| Crystal | Space group | System | Functional | Remark | Ionisation energy [eV] | expt. |
|---|---|---|---|---|---|---|
| BaGe2P2 | P42mc, No. 105 | (001) surface plane, terminated by a half layer of Ba over 2 Ge, from the bulk band edges | r²SCAN | - | 3.97 | - |
| NiPdO3 | R-3, No. 148 | (0001) surface plane, terminated by Ni over 3 O, from the bulk band edges | r2SCAN+U | - | 5.89 | - |
| monoclinic NaSbS2 | - | (001) surface plane, terminated by NaSbS2 over NaSbS2, from the bulk band edges | r²SCAN | - | 4.77 | - |
| filled skutterudite ThRu4P12 | - | (211) surface plane, terminated by Ru (out of ThRu2) over P, from the bulk band edges | HSE | - | 4.09 | - |
| Ba5Ru2O10 | P63/mmc, No. 194 | (0001) surface plane, terminated by a half layer of O over Ba, from the bulk band edges | HSE | - | 3.47 | - |
| SrAl2S4 | Fddd, No. 70 | (001) surface plane, terminated by a half layer of Sr over S, from the bulk band edges | HSE | - | 5.15 | - |
| CdZnSn2As4 | I-4, No. 82 | (110) surface plane, terminated by As over CdSn, from the bulk band edges | HSE | - | 5.17 | - |
| NaBeAs | P63/mmc, No. 194 | (10-10) surface plane, terminated by Be (out of BeAs) over As (out of BeAs) and 2 Na, from the bulk band edges | r²SCAN | - | 3.22 | - |
| NaAlF4 | Cmcm | (001) surface, ending in half a plane of F over NaAlF, from the bulk band edges | r²SCAN | - | 10.27 | - |
| Na3AlP2 | Ibam, No. 72 | (110) surface plane, terminated by a half layer of Na over Na, from the bulk band edges | r²SCAN | - | 2.46 | - |
| ScAsO4 | Cmcm, No. 63 | (011) surface plane, terminated by 4 O over As, from the bulk band edges | HSE | - | 9.24 | - |
| Sr2AgIrO6 | P-1, No. 2 | (001) surface plane, terminated by Sr2O2 over O and AgIrO2, from the bulk band edges | HSE | - | 4.23 | - |
| CuIrSiS4 | Imma, No. 74 | (101) surface plane, terminated by a half layer of Si over Cu, from the bulk band edges | r²SCAN | - | 5.55 | - |
| maricite-type AgMgVO4 | - | (100) surface plane, terminated by O over V, Ag and 3 O, from the bulk band edges | r²SCAN | - | 7.73 | - |
| BaMg2P2 | P-3m1, No. 164 | (0001) surface plane, terminated by a half layer of Ba over P, from the bulk band edges | HSE | The ionisation energy lies outside the usual range, so it may be wrong | 1.71 | - |
| C7H3AgN2O6 | P21/c | (011) surface, ending in O (out of CO2) over O (out of C3O2), N, O, CH, H, CON, C, H, C3O (out of C3O2), CO (out of CO2) and CNH, from the bulk band edges | r2SCAN+rVV10 | - | 6.77 | - |
| GaP2O6F | C2/c | (110) surface, ending in O over PO, from the bulk band edges | HSE | - | 11.48 | - |
| ErMoB4 | Pbam | (100) surface, ending in B (out of ErMoB) over B, ErMo (out of ErMoB) and B, from the bulk band edges | HSE | 4f levels left out | 4.74 | - |
| ZrCl4 | P2/c | (010) surface, ending in 2 Cl over Zr, from the bulk band edges | r2SCAN+rVV10 | - | 8.41 | - |
| LiAlSiO4·H2O | Pna21, No. 33 | (100) surface plane, terminated by O over H2O, from the bulk band edges | r²SCAN | - | 7.38 | - |
| ZnS | P3m1, No. 156 | (10-10) surface plane, terminated by Zn2S2 (out of Zn3S3) over Zn3S3, from the bulk band edges | HSE | - | 6.81 | ZnS (phase not stated): ionisation energy 7.6 eV |
| tetragonal LiErO2 | - | (001) surface plane, terminated by O over LiEr, from the bulk band edges | HSE | 4f levels left out | 5.20 | - |
| K2Fe(SO4)F3 | Pbcn | (110) surface, ending in half a plane of O over K, from the bulk band edges | r2SCAN+U | - | 6.43 | - |
| chalcopyrite AgInS2 | I-42d, No. 122 | (102) surface plane, terminated by AgInS2 over AgInS2, from the bulk band edges | HSE | - | 6.38 | - |